Simulation summary

antiparallel bilayer of GaSe-type AlSe in AbbA BaaB stacking, site letters run upward through the stack, cations lowercase and anions uppercase / optB86b-vdW (remark: not checked against measurements) / VB edge position relative to E_vac on the upper side -5.765 eV / vacuum-aligned CBM (top-side vacuum reference) -4.119 eV
a bilayer of PtSSe (Se-Pt-S from the bottom) on H-MoTe2 in AbA CaB stacking, sites lettered from the bottom, anions in capitals, strained to a common lattice / rev-vdW-DF2 (remark: not checked against measurements) / VB edge position relative to E_vac on the upper side -5.960 eV / vacuum-aligned CBM (top-side vacuum reference) -5.101 eV
parallel bilayer of Sb2Te3 in AbCaB CaBcA stacking, site letters run upward through the stack, cations lowercase and anions uppercase / HSE06 on r2SCAN+rVV10 geometries (remark: not checked against measurements) / valence band edge vs. the vacuum level above the top surface (at 0.04 of the way along Γ→K) -4.945 eV / layer 1 contribution to the VBM (layers counted from the bottom) 50 % / layer 2 contribution to the VBM (layers counted from the bottom) 50 % / Γ-point CB edge position vs. top vacuum level -4.196 eV / wavefunction weight on layer 1 from the bottom at the conduction band edge E_c 50 % / wavefunction weight on layer 2 from the bottom at the conduction band edge E_c 50 %
bilayer of GaSe-type Ga2SSe (Se-Ga-Ga-S from the bottom) on PtSe2 in AbC BaaB stacking, atomic planes listed from the bottom, A/B/C for anions, layers strained to share one in-plane unit cell / rev-vdW-DF2 with spin-orbit coupling (remark: not checked against measurements) / valence band edge vs. the vacuum level above the top surface (at 0.24 of the way along Γ→K) -5.692 eV / layer 1 contribution to the VBM (layers counted from the bottom) 69 % / layer 2 contribution to the VBM (layers counted from the bottom) 31 % / E_CBM at wave vector 0.72 × ΓK w.r.t. the vacuum above the top surface -4.643 eV / wavefunction weight on layer 1 from the bottom at the conduction band edge E_c 98 % / wavefunction weight on layer 2 from the bottom at the conduction band edge E_c 2 %
bilayer ZnBr2 in the CdI2 structure, parallel, AbC BcA stacked, site letters run upward through the stack, cations lowercase and anions uppercase / optB86b-vdW (remark: not checked against measurements) / VB edge position relative to E_vac on the upper side -7.070 eV / vacuum-aligned CBM (top-side vacuum reference) -3.866 eV
HfSSe stacked AbC AcB on a ZrS2 layer, its S side down and Se side up (S-Hf-Se), atomic planes listed from the bottom, A/B/C for anions, layers strained to share one in-plane unit cell / r2SCAN+rVV10 (remark: not checked against measurements) / E_v(Γ) vs. top-surface vacuum level -6.145 eV / layer 1 contribution to the VBM (layers counted from the bottom) 0.00 % / layer 2 contribution to the VBM (layers counted from the bottom) 100 % / conduction band minimum at M relative to the top vacuum level -5.289 eV / wavefunction weight on layer 1 from the bottom at the conduction band edge E_c 99 % / wavefunction weight on layer 2 from the bottom at the conduction band edge E_c 1 %
parallel bilayer MgI2 with AbC BcA stacking, site letters run upward through the stack, cations lowercase and anions uppercase / r2SCAN+rVV10 (remark: not checked against measurements) / E_v(Γ) vs. top-surface vacuum level -6.710 eV / layer 1 contribution to the VBM (layers counted from the bottom) 50 % / layer 2 contribution to the VBM (layers counted from the bottom) 50 % / conduction band minimum at M relative to the top vacuum level -2.675 eV / wavefunction weight on layer 1 from the bottom at the conduction band edge E_c 50 % / wavefunction weight on layer 2 from the bottom at the conduction band edge E_c 50 %
BP on MoSSe (Se-Mo-S from the bottom) in AbA Ca stacking, atomic planes listed from the bottom, A/B/C for anions, layers strained to share one in-plane unit cell / optB86b-vdW (remark: not checked against measurements) / VB edge position relative to E_vac on the upper side -5.329 eV / vacuum-aligned CBM (top-side vacuum reference) -4.351 eV
bilayer of H-WSTe (Te-W-S from the bottom) on H-WSTe (S-W-Te from the bottom) in AbA BaB stacking, site letters run upward through the stack, cations lowercase and anions uppercase / r2SCAN+rVV10 (remark: not checked against measurements) / E_v(Γ) vs. top-surface vacuum level -5.863 eV / layer 1 contribution to the VBM (layers counted from the bottom) 50 % / layer 2 contribution to the VBM (layers counted from the bottom) 50 % / E_CBM at wave vector 0.59 × ΓK w.r.t. the vacuum above the top surface -4.707 eV / wavefunction weight on layer 1 from the bottom at the conduction band edge E_c 50 % / wavefunction weight on layer 2 from the bottom at the conduction band edge E_c 50 %